{"formula": "Co(Me-amd)2 adsorbed on Al/Co-terminated CoAl(110)", "case": "Me-amd: N,N'-dimethylacetamidinate", "xc": "detailed balance with unit sticking on rev-vdW-DF2", "remark": "this method missed its lab check on binding energies", "log10 k_des(200 °C) in s⁻¹": -13.9, "log10 k_des(300 °C) in s⁻¹": -7.2, "log10 k_des(400 °C) in s⁻¹": -2.5}
{"formula": "clean W(110)", "case": "reaction Hf(MeCp)2Me(OMe) → Hf(MeCp)2(OMe)* + Me* (Hf(MeCp)2Me(OMe) = methoxo(methyl)bis(methylcyclopentadienyl)hafnium) at a full inhibitor layer of bis(dimethylamino)dimethylsilane (bound by SiMe2(NMe2)2 → SiC4H12N* + C2H6N*; 1.3 per nm²), in-plane cell area 1.48 nm²", "xc": "optB88-vdW//r2SCAN+rVV10", "remark": "not checked against measurements; an unconfirmed saddle; the inhibitors move aside, over an unknown barrier", "E_TS − E(separated reactants) [eV]": 1.47, "reaction barrier from the adsorbed state [eV]": 2.44, "ΔE_TS, inhibited minus uninhibited surface, each at its best site [eV]": 3.88}
{"formula": "8-formula-unit BaTiO₃ perovskite supercell with 1 Zr substituted for Ti", "case": "SG R3m, σ_ij = 0", "xc": "r2SCAN+rVV10", "remark": "not checked against measurements", "ECoN(Ti)": 5, "greatest distance of any Ti atom from its ideal site [Å]": 0.20, "average Zr bond length [Å]": 2.090, "smallest nearest-neighbor distance around Zr [Å]": 2.075, "ECoN(Zr)": 6, "greatest distance of any Zr atom from its ideal site [Å]": 0.06}
{"formula": "amorphous In-Ga-Zn-O (In:Ga:Zn = 1:4:1)", "case": "O atom (bonded to 1 In, 1 Ga and 1 Zn; 2.48 Å from the defect) at an O vacancy holding one H (charge -1; as H on metal; the missing O was bonded to 3 Ga; nearest metals Ga at 1.5 Å, Ga at 1.6 Å, Ga at 2.1 Å, Ga at 2.7 Å and Ga at 3.4 Å)", "xc": "LAK on r2SCAN geometries", "remark": "such values missed their lab check; a learned potential made the glass; metals trap two of the electrons, and in HSE06 such forms are almost never as stable as charge +1", "¹⁷O NMR quadrupolar coupling parameter C_Q [MHz]": 4.53}
{"formula": "Ta on the Al site at the Σ5 (210)[001] symmetric tilt grain boundary of L1_2 Al₃Sc", "case": "0.89 solute atoms/nm²", "xc": "DFT (PBEsol)", "remark": "not checked against measurements", "E_seg (best site, relative to the matching site in bulk Al₃Sc, negative if bound) [eV]": -0.68}
{"formula": "amorphous In-Ga-Zn-O (In:Ga:Zn = 5:1:3)", "case": "O atom (bonded to 3 In; 3.19 Å from the defect) at interstitial H (charge +1; as a hydroxyl; nearest metals Zn at 2.4 Å, In at 2.6 Å, Ga at 2.6 Å, In at 2.8 Å and In at 3.1 Å)", "xc": "LAK on r2SCAN geometries", "remark": "such values missed their lab check; a learned potential made the glass", "¹⁷O NMR quadrupolar coupling parameter C_Q [MHz]": 4.08}
{"formula": "a free-standing (001) film of 6 cation layers cut from tetragonal (P42/nmc) ZrO2", "case": "indexed on a 3.6 × 3.6 × 5.2 Å cell, with 4 H2O taken up on each face per 26 Å² cell", "xc": "one-shot HSE06 on r2SCAN+rVV10 orbitals and geometries", "remark": "not checked against measurements; it may have no barrier to the lower form; some molecules are loosely bound and turn easily; sensitive to the arrangement of H; only metastable; the k-mesh can miss a band edge", "electron affinity (EA) based on the bulk conduction band edge, averaged over the top and bottom surfaces [eV]": 2.45}
{"formula": "ZrO₂ (polar orthorhombic, No. 29) doped with Nb on 3.12% of cation sites and N on 1.56% of anion sites", "case": "σ = 0, single SQS configuration, Zr₃₁NbO₆₃N", "xc": "DFT (PBEsol)", "remark": "not checked against measurements", "tr(ε_∞)/3": 5.64}